DFT results

1. amorphous InZnO_x (In/Zn = 5/1), O atom (neighbours In at 2.15 Å (which has 5 O), In at 2.19 Å (6 O), In at 2.19 Å (6 O), In at 2.38 Å (6 O); 3.39 Å from the defect) at an O vacancy holding one H (charge +1; as H on metal; the missing O was bonded to 2 In and 1 Zn; nearest metals Zn at 1.9 Å, In at 2.2 Å, In at 2.6 Å, Zn at 2.7 Å and In at 3.3 Å): DFT (r2SCAN) (remark: not checked against measurements; a learned potential made the glass; includes a lasting rearrangement of the glass; without the cell's charged background, about 0.2 eV higher per unit of positive charge; with the core hole its sign may differ) initial-state contribution to the O 1s binding energy shift from the average over O atoms in the defect-free film -0.13 eV, O 1s BE shift (initial state only, same atom, defective minus pristine) 0.37 eV